Calculated properties

Task: estimate the HSE06 on r2SCAN geometries result for a metal with a share of the trapped electrons at interstitial H (charge -1; with two electrons trapped on metals) in a-InGaO (In:Ga = 1:1) (remark: such values missed their lab check; a learned potential made the glass; some sites may ionize in a larger cell; most sites include a lasting rearrangement of the glass; most sites are probably less stable than at charge +1).
Answer: size of the quadrupole coupling C_Q of ⁷¹Ga (mean over 11 sites where that is Ga) 19.2 MHz, size of the quadrupole coupling C_Q of ⁷¹Ga (lowest of 11 sites where that is Ga) 9.0 MHz, size of the quadrupole coupling C_Q of ⁷¹Ga (highest of 11 sites where that is Ga) 30.9 MHz and scatter (1σ) of the size of the quadrupole coupling C_Q of ⁷¹Ga (over 11 sites where that is Ga) 6.7 MHz